DFT results

Ta2Ru3IrAl2(110) slab [P4mm], 8.7 Å film; HISS; work function 4.7 eV
Cs5CuAs2(10-10) slab [R-3m], 8.8 Å film; r2SCAN+D3(BJ)-ATM; work function 1.4 eV